According to r2SCAN+rVV10, ZrNbO4 (Pmmm) (remark: doubtful: it includes the strain energy of another functional's geometry) has a formation energy of -3.26 eV/atom.
At the WC level, ordered BaPd2As1.5Sb0.5 (P-4m2, #115) (remark: doubtful: it includes the strain energy of another functional's geometry) shows a formation energy of -0.81 eV/atom.
At the HSE06 hybrid DFT level, Cd2Zn4S3Se3 (P3m1, #156) shows a formation energy of -0.81 eV/atom.
According to LAK, ZrVN2 (P3m1, #156) (remark: doubtful: it includes the strain energy of another functional's geometry) has a formation energy of -1.36 eV/atom.
At the PET-OMat-S (machine-learned potential) level, Ir7Sb (Fm-3m, #225) shows a formation energy of 0.08 eV/atom.
According to BEEF-vdW, CuTl5 (P4/mmm) has a formation energy of 0.12 eV/atom.
According to r2SCAN meta-GGA, Cu2HPS4 (P1) (remark: doubtful: it includes the strain energy of another functional's geometry) has a formation energy of -0.31 eV/atom.
According to r2SCAN meta-GGA, Cd5ZnS3Te3 (Cm) has a formation energy of -0.66 eV/atom.